{"compound": "bond-switching model of amorphous SiO2 at normal density", "system": "one CH4 molecule, most favorable site in one cell, center to nearest glass atom 3.34 Å before insertion, shortest contact after insertion 2.93 Å for H–O, no thermal motion", "method": "r2SCAN+rVV10", "remark": "the glass is a bond-switching model", "sum of the net Bader charges of the molecule's atoms [e]": 0.00, "r_max (longest bond in the molecule) [Å]": 1.093, "maximum atomic displacement of the glass [Å]": 0.03, "glass-network distortion energy ΔE_dist [eV]": 0.00}